DFT results

1. amorphous tin zinc indium gallium oxide (Zn/(Sn+Zn+In+Ga) = 0.18, In/(Sn+Zn+In+Ga) = 0.17, Ga/(Sn+Zn+In+Ga) = 0.14): r2SCAN+rVV10 (remark: a learned potential made the glass) harmonic c_V at 500 K 0.465 J/g·K, harmonic c_V at 600 K 0.480 J/g·K
2. a-SiC0.067N0.056 (2.272 g/cc): r2SCAN+rVV10 (remark: a learned potential made the glass) harmonic c_V at 100 K 0.284 J/g·K, harmonic c_V at 150 K 0.458 J/g·K, harmonic c_V at 200 K 0.586 J/g·K, harmonic c_V at 250 K 0.675 J/g·K, harmonic c_V at 300 K 0.737 J/g·K, harmonic c_V at 400 K 0.813 J/g·K
3. amorphous Sn78Zn15Ga7 oxide: r2SCAN+rVV10 (remark: a learned potential made the glass) harmonic c_V at 500 K 0.459 J/g·K, harmonic c_V at 600 K 0.475 J/g·K
4. amorphous Si55N22H17O6 at 2.617 g/cm³: r2SCAN+rVV10 (remark: a learned potential made the glass) harmonic c_V at 100 K 0.244 J/g·K, harmonic c_V at 150 K 0.407 J/g·K, harmonic c_V at 200 K 0.548 J/g·K, harmonic c_V at 250 K 0.665 J/g·K, harmonic c_V at 300 K 0.760 J/g·K, harmonic c_V at 400 K 0.897 J/g·K
5. a-Ge-Se-Te (38 at.% Se and 12 at.% Te, balance Ge): r2SCAN+rVV10 (remark: a learned potential made the glass) harmonic c_V at 500 K 0.301 J/g·K, harmonic c_V at 600 K 0.302 J/g·K
6. amorphous hafnium tantalum aluminum zirconium oxide (Ta/(Hf+Ta+Al+Zr) = 0.31, Al/(Hf+Ta+Al+Zr) = 0.25, Zr/(Hf+Ta+Al+Zr) = 0.07): r2SCAN+rVV10 (remark: a learned potential made the glass) harmonic c_V at 100 K 0.132 J/g·K, harmonic c_V at 150 K 0.199 J/g·K, harmonic c_V at 200 K 0.253 J/g·K, harmonic c_V at 250 K 0.295 J/g·K, harmonic c_V at 300 K 0.327 J/g·K, harmonic c_V at 400 K 0.369 J/g·K
7. a-SiBCaON (26.2 at.% Si, 11.8 at.% B, 4.2 at.% Ca, 24.2 at.% O and 33.5 at.% N): r2SCAN+rVV10 (remark: a learned potential made the glass) harmonic c_V at 100 K 0.222 J/g·K, harmonic c_V at 150 K 0.374 J/g·K, harmonic c_V at 200 K 0.512 J/g·K, harmonic c_V at 250 K 0.632 J/g·K, harmonic c_V at 300 K 0.734 J/g·K, harmonic c_V at 400 K 0.893 J/g·K
8. amorphous Ge35Se48Te17: r2SCAN+rVV10 (remark: a learned potential made the glass) harmonic c_V at 500 K 0.288 J/g·K, harmonic c_V at 600 K 0.290 J/g·K
9. amorphous Zr-W-Ir alloy (28 at.% W and 5 at.% Ir, balance Zr): r2SCAN meta-GGA (remark: a learned potential made the glass; some cells are partly ordered) harmonic c_V at 500 K 0.201 J/g·K, harmonic c_V at 600 K 0.202 J/g·K
10. amorphous Ge33Te35Se32: r2SCAN+rVV10 (remark: a learned potential made the glass) harmonic c_V at 500 K 0.261 J/g·K, harmonic c_V at 600 K 0.263 J/g·K
11. amorphous indium gallium zinc tin oxide (Ga/(In+Ga+Zn+Sn) = 0.24, Zn/(In+Ga+Zn+Sn) = 0.2, Sn/(In+Ga+Zn+Sn) = 0.1): r2SCAN+rVV10 (remark: a learned potential made the glass) harmonic c_V at 500 K 0.470 J/g·K, harmonic c_V at 600 K 0.484 J/g·K
12. amorphous Co9Zr alloy: r2SCAN meta-GGA (remark: a learned potential made the glass) harmonic c_V at 100 K 0.231 J/g·K, harmonic c_V at 150 K 0.305 J/g·K, harmonic c_V at 200 K 0.341 J/g·K, harmonic c_V at 250 K 0.361 J/g·K, harmonic c_V at 300 K 0.372 J/g·K, harmonic c_V at 400 K 0.385 J/g·K
13. amorphous tin gallium zinc oxide (Ga/(Sn+Ga+Zn) = 0.33, Zn/(Sn+Ga+Zn) = 0.33): r2SCAN+rVV10 (remark: a learned potential made the glass) harmonic c_V at 100 K 0.190 J/g·K, harmonic c_V at 150 K 0.279 J/g·K, harmonic c_V at 200 K 0.348 J/g·K, harmonic c_V at 250 K 0.400 J/g·K, harmonic c_V at 300 K 0.438 J/g·K, harmonic c_V at 400 K 0.486 J/g·K
14. amorphous Fe-Ni-Hf-B alloy (39 at.% Ni, 11 at.% Hf and 10 at.% B, balance Fe): r2SCAN meta-GGA (remark: a learned potential made the glass) harmonic c_V at 500 K 0.363 J/g·K, harmonic c_V at 600 K 0.368 J/g·K
15. a-Se-S-In (36 at.% S and 8 at.% In, balance Se): r2SCAN+rVV10 (remark: a learned potential made the glass) harmonic c_V at 500 K 0.373 J/g·K, harmonic c_V at 600 K 0.377 J/g·K
16. a-Te-Si-As (33 at.% Si and 9 at.% As, balance Te): r2SCAN+rVV10 (remark: a learned potential made the glass) harmonic c_V at 500 K 0.268 J/g·K, harmonic c_V at 600 K 0.271 J/g·K
17. a-SiCaBON (21 at.% Si, 16 at.% Ca, 4.1 at.% B, 48.3 at.% O and 10.6 at.% N): r2SCAN+rVV10 (remark: a learned potential made the glass) harmonic c_V at 500 K 0.928 J/g·K, harmonic c_V at 600 K 0.979 J/g·K
18. amorphous Sb15Si15Se70: r2SCAN+rVV10 (remark: a learned potential made the glass) harmonic c_V at 100 K 0.213 J/g·K, harmonic c_V at 150 K 0.254 J/g·K, harmonic c_V at 200 K 0.276 J/g·K, harmonic c_V at 250 K 0.289 J/g·K, harmonic c_V at 300 K 0.298 J/g·K, harmonic c_V at 400 K 0.307 J/g·K
19. a-Se-As-Ge (39 at.% As and 9 at.% Ge, balance Se): r2SCAN+rVV10 (remark: a learned potential made the glass) harmonic c_V at 100 K 0.222 J/g·K, harmonic c_V at 150 K 0.267 J/g·K, harmonic c_V at 200 K 0.289 J/g·K, harmonic c_V at 250 K 0.301 J/g·K, harmonic c_V at 300 K 0.308 J/g·K, harmonic c_V at 400 K 0.315 J/g·K
20. a-BSiON (19 at.% B, 19 at.% Si, 52.7 at.% O and 9.3 at.% N): r2SCAN+rVV10 (remark: a learned potential made the glass; the cells have voids) harmonic c_V at 500 K 1.08 J/g·K, harmonic c_V at 600 K 1.16 J/g·K
21. amorphous indium silicon magnesium oxide (Si/(In+Si+Mg) = 0.25, Mg/(In+Si+Mg) = 0.17): r2SCAN+rVV10 (remark: a learned potential made the glass) harmonic c_V at 500 K 0.540 J/g·K, harmonic c_V at 600 K 0.562 J/g·K
22. a-AlPO4: r2SCAN+rVV10 (remark: a learned potential made the glass) harmonic c_V at 500 K 0.967 J/g·K, harmonic c_V at 600 K 1.03 J/g·K
23. amorphous Zr61Hf39 oxide: r2SCAN+rVV10 (remark: a learned potential made the glass) harmonic c_V at 500 K 0.425 J/g·K, harmonic c_V at 600 K 0.439 J/g·K
24. a-SiMgON (29.7 at.% Si, 7.9 at.% Mg, 52.4 at.% O and 10 at.% N): r2SCAN+rVV10 (remark: a learned potential made the glass) harmonic c_V at 500 K 0.988 J/g·K, harmonic c_V at 600 K 1.05 J/g·K
25. a-HfAlSiLaON (12.6 at.% Hf, 11.5 at.% Al, 10.7 at.% Si, 2.2 at.% La, 54.8 at.% O and 8.2 at.% N): r2SCAN+rVV10 (remark: a learned potential made the glass) harmonic c_V at 500 K 0.506 J/g·K, harmonic c_V at 600 K 0.530 J/g·K
26. amorphous hafnium aluminum zirconium silicon oxide (Al/(Hf+Al+Zr+Si) = 0.2, Zr/(Hf+Al+Zr+Si) = 0.14, Si/(Hf+Al+Zr+Si) = 0.06): r2SCAN+rVV10 (remark: a learned potential made the glass) harmonic c_V at 500 K 0.403 J/g·K, harmonic c_V at 600 K 0.418 J/g·K
27. amorphous Zr68P18Cu14: r2SCAN meta-GGA (remark: a learned potential made the glass) harmonic c_V at 100 K 0.208 J/g·K, harmonic c_V at 150 K 0.259 J/g·K, harmonic c_V at 200 K 0.284 J/g·K, harmonic c_V at 250 K 0.298 J/g·K, harmonic c_V at 300 K 0.306 J/g·K, harmonic c_V at 400 K 0.314 J/g·K
28. a-Te-Ge-Sb-Si (28 at.% Ge, 7 at.% Sb and 6 at.% Si, balance Te): r2SCAN+rVV10 (remark: a learned potential made the glass) harmonic c_V at 100 K 0.183 J/g·K, harmonic c_V at 150 K 0.207 J/g·K, harmonic c_V at 200 K 0.218 J/g·K, harmonic c_V at 250 K 0.224 J/g·K, harmonic c_V at 300 K 0.227 J/g·K, harmonic c_V at 400 K 0.231 J/g·K
29. a-Se-Sb (33 at.% Sb, balance Se): r2SCAN+rVV10 (remark: a learned potential made the glass) harmonic c_V at 100 K 0.206 J/g·K, harmonic c_V at 150 K 0.235 J/g·K, harmonic c_V at 200 K 0.248 J/g·K, harmonic c_V at 250 K 0.255 J/g·K, harmonic c_V at 300 K 0.259 J/g·K, harmonic c_V at 400 K 0.263 J/g·K
30. a-SiTe9: r2SCAN+rVV10 (remark: a learned potential made the glass) harmonic c_V at 500 K 0.209 J/g·K, harmonic c_V at 600 K 0.210 J/g·K
31. amorphous tantalum bismuth titanium oxide (Bi/(Ta+Bi+Ti) = 0.34, Ti/(Ta+Bi+Ti) = 0.08): r2SCAN+rVV10 (remark: a learned potential made the glass) harmonic c_V at 100 K 0.131 J/g·K, harmonic c_V at 150 K 0.184 J/g·K, harmonic c_V at 200 K 0.225 J/g·K, harmonic c_V at 250 K 0.256 J/g·K, harmonic c_V at 300 K 0.279 J/g·K, harmonic c_V at 400 K 0.309 J/g·K
32. amorphous hafnium scandium tantalum oxide (Hf0.76Sc0.14Ta0.1O1.98): r2SCAN+rVV10 (remark: a learned potential made the glass) harmonic c_V at 100 K 0.122 J/g·K, harmonic c_V at 150 K 0.183 J/g·K, harmonic c_V at 200 K 0.231 J/g·K, harmonic c_V at 250 K 0.266 J/g·K, harmonic c_V at 300 K 0.293 J/g·K, harmonic c_V at 400 K 0.326 J/g·K